Computed values

Formula, System, Method, Remark, C_Q(²H) [MHz], Electric field gradient asymmetry parameter
a-InGaZnO4 at a low density of 5.24 g/cm³, "H atom (neighbours Zn at 1.68 Å (which has 4 O), Zn at 1.75 Å (3 O); nearest O at 2.50 and 2.62 Å) at interstitial H (charge -1; as H on metal; nearest metals Zn at 1.7 Å, Zn at 1.8 Å, Zn at 2.9 Å, In at 3.0 Å and Ga at 3.6 Å)", LAK on r2SCAN geometries, "such values missed their lab check, which had only other elements; a learned potential made the glass; usually not the lowest form at this charge; includes a lasting rearrangement of the glass", -0.038, 0.68